Calculated properties

tetragonal Pd₂TiZr [P4/mmm] | r2SCAN | lattice parameter along the a axis: 3.111 Å | lattice constant c: 7.042 Å | ρ_calc: 8.576 g/cm^3 | ⟨dNN⟩: 2.741 Å | average distance from Ti to its 8 nearest neighbors: 2.658 Å
tetragonal Y₂SiS (101) surface [I4₁/amd], slab thickness = 10.1 Å | r²SCAN+SOC | computed energy band gap: 0.0 eV
orthorhombic IrRu₂W [Cmcm] | r²SCAN+SOC | E_f: -0.2 eV atom⁻¹
monoclinic Zr₂Hf₅N₂ [C2/m] | PET-OMat-S (machine-learned potential) (remark: without LO-TO splitting) | ω_max(Γ): 509 cm^-1
Ga2Ge2O7 [P21/c] | r2SCAN | E_f: -1.9 eV atom⁻¹
monoclinic AlVO₃ (100) surface [P2₁/m], slab thickness = 9.8 Å | HSE06 (remark: not the ground state) | computed energy band gap: 2.6 eV
tetragonal CuThAsO (100) surface [P4/nmm], slab thickness = 7.9 Å | N12-SX | computed energy band gap: 0.4 eV
HfZr3VN5 [I4mm], (110) surface, 6.7 Å film | PBEsol (remark: not the ground state) | work function φ: 2.5 eV
triclinic RhLa₂CaS₄O₂ [P1̄] | HSE06 (remark: doubtful: it includes the strain energy of another functional's geometry) | E_f: -2.0 eV atom⁻¹
Zn2GaPN4 [I-4] | r2SCAN | E_f: -0.6 eV atom⁻¹
cubic Ga₆NiLa₂ (111) surface [Fm3̄m], slab thickness = 10.2 Å | r2SCAN | work function φ: 3.8 eV
rhombohedral HgCd₃S₂Se₂ (112̄0) surface [R3m], slab thickness = 10.5 Å | HSE12 | EA: 4.2 eV
CuZn3Ga [Cmcm], (010) surface, 11.5 Å film | HISS (remark: doubtful) | electronic density of states near the Fermi level (within about 0.2 eV): 0.243 states/eV per atom
hexagonal Hg₃AsS₄Br [P6₃mc], Tl_Hg defect, on 1 of 12 sublattice sites | r²SCAN+D4 | energy of substitution: 0.4 eV
YAlGe [I4/mmm], neutral Al vacancy, 30-atom cell | r2SCAN | average outward displacement of the defect's nearest neighbors: -0.034 Å | max. displacement of host atoms: 0.088 Å
monoclinic MoZnO₄ [P2/c], Si_Zn defect, on 1 of 4 sublattice sites | HSE06 | lattice parameter along the a axis: 4.644 Å | cell parameter along the b axis: 5.884 Å | lattice constant c: 4.822 Å | avg. dopant–NN distance (6 neighbors): 2.030 Å | atomic volume change ΔΩ/Ω0: -0.172 %
orthorhombic Nb₂ZrC₃ [Immm], V_Zr× defect, 30-atom cell, μi = μi(pure element) | r²SCAN+SOC (remark: doubtful: it includes the strain energy of another functional's geometry) | E_form: 6.0 eV
hexagonal Zr₄C₂SbS [P6̄m2], V_S× defect, simulation box of 32 atoms | r²SCAN+SOC | electronic density of states near the Fermi level (within about 0.4 eV): 0.397 states/eV per atom
cubic AlCo [P2₁3] | r2SCAN | ρ_calc: 6.066 g/cm^3 | ⟨dNN⟩: 2.356 Å | lattice parameter along the a axis: 4.548 Å | average distance from Co to its 7 nearest neighbors: 2.438 Å [measured: AlCo (B2, Pm-3m): density = 6.14 g/cm³ (from lattice parameters)]
orthorhombic Cu₅Ni₆W [Cmmm] | EAM (force field) (remark: doubtful: it relaxed to a cell whose proportions differ from the given one's by over 8%) | cell volume per atom: 12 A^3/atom
monoclinic Y₂MgF₈ (110) surface [C2/m], slab thickness = 11.0 Å | rVV10 | ionization energy: 8.1 eV
HfIrGe [Pnma], (100) surface, 12.9 Å film | BEEF-vdW | work function φ: 3.6 eV
zircon-type CrLuO₄ (110) surface, slab thickness = 7.4 Å | r2SCAN | net magnetic moment μ: 0.2 Bohr magnetons per atom
TiTaAl4 [Cmcm], (010) surface, 6.1 Å film | r2SCAN | electronic density of states near the Fermi level (within about 0.2 eV): 0.449 states/eV per atom